At the r2SCAN level, Si2 Y2 Zn1 (C2/m, monoclinic) shows an absorption of a small sphere in water (400 to 700 nm) of 14 μm²/μm³ and an absorption of a small sphere in water (700 to 1350 nm) of 7.3 μm²/μm³.
According to r2SCAN+rVV10, Bi4 Pt1 Rh1 (P2_1/c, monoclinic) has an absorption of a small sphere in water (400 to 700 nm) of 11 μm²/μm³ and an absorption of a small sphere in water (700 to 1350 nm) of 3.2 μm²/μm³.
At the r2SCAN level, Ge3 La2 Mg1 Ni4 (P-4m2, tetragonal) shows an absorption of a small sphere in water (400 to 700 nm) of 21 μm²/μm³ and an absorption of a small sphere in water (700 to 1350 nm) of 7.2 μm²/μm³.
At the r2SCAN+U+rVV10 level, Fr2 I6 Mn1 (Fm-3m, cubic) shows an absorption of a small sphere in water (400 to 700 nm) of 5.6 μm²/μm³ and an absorption of a small sphere in water (700 to 1350 nm) of 17 μm²/μm³.
At the r2SCAN level, MgPt2Cu (Cmmm) shows an absorption of a small sphere in water (400 to 700 nm) of 17 μm²/μm³ and an absorption of a small sphere in water (700 to 1350 nm) of 5.8 μm²/μm³.
At the r2SCAN level, Mn2 Mo1 Nb3 (P4/mmm, tetragonal) shows an absorption of a small sphere in water (400 to 700 nm) of 11 μm²/μm³ and an absorption of a small sphere in water (700 to 1350 nm) of 3.5 μm²/μm³.
At the r2SCAN level, La2Ge5 (Cmmm) shows an absorption of a small sphere in water (400 to 700 nm) of 12 μm²/μm³ and an absorption of a small sphere in water (700 to 1350 nm) of 4.4 μm²/μm³.
At the r2SCAN level, ScZrAs2 (P4/mmm) shows an absorption of a small sphere in water (400 to 700 nm) of 13 μm²/μm³ and an absorption of a small sphere in water (700 to 1350 nm) of 12 μm²/μm³.